{"compound": "AlInGa4PAs5", "space_group": "Pmm2", "method": "r2SCAN+rVV10", "remark": "doubtful: it includes the strain energy of another functional's geometry", "mixing energy relative to In2Ga4PAs5 and Al2Ga4PAs5 in the Pmm2 structure [meV atom⁻¹]": 6.098}